Simulation summary

crystal & system & theory & remark & E$_{des}$ of the etch product [eV] \\
\hline
adsorbate-free amorphous Al$_2$O$_3$ & reaction AlCl3(PMe3)2* + 3 H* (on O) → Al vacancy holding 3 H + AlCl3(PMe3)2(g) at a top Al atom (originally bonded to 3 O), lateral cell area of 1.11 nm² & HSE06-D3(BJ)//r²SCAN+rVV10 & not checked against measurements; a state may be metastable; one patch of a glass that a learned potential made & 1.87 \\
α-AlF$_3$(01$\bar{1}$2) at the pentacoordinated surface site & reaction Al(NH2)2* + F* → Al vacancy + AlF(NH2)2(g) at a top Al atom (originally bonded to 5 F), lateral cell area of 1.92 nm² & rev-vdW-DF2//r²SCAN+rVV10 & not checked against measurements & 5.26 \\
F-covered monoclinic HfO$_2$($\bar{1}$11), 18.3 F atoms/nm² & reaction Hf(CH3CN)* + 4 F* → Hf vacancy + HfF4(CH3CN)(g) at a top Hf atom (originally bonded to already come out onto the surface, 6.3 Å from its site, and has 6 F), rebuilt surface structure, A$_{cell}$ = 1.31 nm² & RPBE//r²SCAN+rVV10 & not checked against measurements; the surface has many rebuilt forms, and lower ones may exist; the surface is metastable, as it has a lower form & 0.22 \\